Calculated properties

Q: What does transition-state theory on HSE06-D3(BJ)//r2SCAN+rVV10 give for the etch step (*Si)Si(OH)3 + H2O(g) → *SiH + Si(OH)4(g) (H2O breaking the last Si-Si back bond; once the site has reacted with 2 H2O) on Si(110), with one H on each top Si atom (1.25 nm² cell) (remark: r2SCAN+rVV10 missed its lab check on barriers)?
A: The log10 of the rate of crossing the barrier in s⁻¹ (from the gas at 1 Torr, per free site, 25 °C) is -11.5, the log10 of the rate of crossing the barrier in s⁻¹ (from the gas at 1 Torr, per free site, 250 °C) is -5.9, the log10 of the rate of crossing the barrier in s⁻¹ (from the gas at 1 Torr, per free site, 600 °C) is -2.9, the log10 of the rate constant of crossing the barrier in s⁻¹ (from the adsorbed state, 25 °C) is -7.9, the log10 of the rate constant of crossing the barrier in s⁻¹ (from the adsorbed state, 250 °C) is 0.5 and the log10 of the rate constant of crossing the barrier in s⁻¹ (from the adsorbed state, 600 °C) is 4.9.